First-principles data

crystal & case & theory & remark & quadrupole coupling C_Q of ¹⁷O [MHz] \\
\hline
a-In–Ga–Zn–O with cation ratio In:Ga:Zn = 1:3:6 & O atom (bonded to 1 Ga and 3 Zn; 2.92 Å from the defect) at an O vacancy holding two H (charge +2; as one H on metal and a hydroxyl; the missing O was bonded to 2 Ga and 1 Zn; nearest metals Ga at 1.8 Å, Ga at 1.9 Å, Zn at 2.6 Å, Zn at 3.2 Å and Ga at 3.4 Å) & LAK on r²SCAN geometries & such values missed their lab check; a learned potential made the glass & -3.49 \\
non-crystalline In-Zn oxide of metal composition In:Zn = 5:1 & O atom (bonded to 3 In and 1 Zn; 3.34 Å from the defect) at an O vacancy (charge +2; the missing O was bonded to 4 In; nearest metals In at 1.8 Å, In at 2.4 Å, In at 2.9 Å, In at 3.0 Å and Zn at 3.2 Å) & LAK on r²SCAN geometries & such values missed their lab check; a learned potential made the glass & 2.77 \\
non-crystalline In-Zn oxide of metal composition In:Zn = 2:1 & O atom (bonded to 4 In at 2.07 to 2.52 Å), undefected host, quenched structure no. 5 & LAK on r²SCAN geometries & such values missed their lab check; a learned potential made the glass; the sign means little, as η is near 1 & -3.34 \\
non-crystalline In-Zn oxide of metal composition In:Zn = 1:1 & O atom (bonded to 2 In and 2 Zn at 2.05 to 2.19 Å), undefected host, quenched structure no. 7 & r²SCAN with semicore states & such values missed their lab check; a learned potential made the glass & -1.09 \\